{"compound": "hydroxylated monoclinic HfO2(-111), with 2.3 terminal OH, 2.3 bridging OH and 2.3 H2O per nm²", "system": "surface Hf atom (bonded to 6 O, and to N of the adsorbate; 1.9 Å below the adsorbate-free surface's top heavy atom) beside reacted Sn(NMe2)4 (turned into C8H25N4Sn (with H from the slab, on Hf and O)), coverage 0.76 per nm²", "method": "r2SCAN on r2SCAN+rVV10 geometries", "remark": "other products may be lower", "atoms-in-molecules (AIM) charge on Hf in the ground state [e]": 2.65, "final-state Bader charge of Hf, including the core-hole charge [e]": 2.76}